Computed values

[PBEsol] Mn2ReCSn (P4/mmm, no. 123), biaxial ε∥ = +0.5%, (001) plane: lattice strain perpendicular to the (001) planes = -0.192 %
[PBEsol] Ta2WGeSi4 (Pmm2, no. 25): theoretical band gap = 0.00 eV
[PBEsol] Rb2PNO6 (Pm, no. 6), in the K2PNO6 lattice: theoretical band gap = 3.09 eV
[LDA] HfSiP2I2 (Pm, no. 6), under 0.5 GPa: density of states within about 0.2 eV of the Fermi energy = 0.148 states/eV per atom
[PBEsol] RbAu4In6 (P-6m2, no. 187): theoretical band gap = 0.00 eV
[MACE-MPA-0 (machine-learned potential)] Ca2PbP2 (P-4m2, no. 115): minimum optical phonon frequency ω_min at the Γ point (imaginary modes negative) = 78.09 cm^-1
[HSE06] Zr11VO24 (Pmm2, no. 25): theoretical band gap = 3.03 eV
[SevenNet-l3i5 (machine-learned potential)] CuPt-ordered In2PAs: relative energy vs. the P3m1 polymorph = -5.38 meV atom⁻¹